HfNbRuNi intermetallic in P4mm, #99; HSE06; mean Fermi velocity ⟨vF⟩: 4.833 10⁵ m/s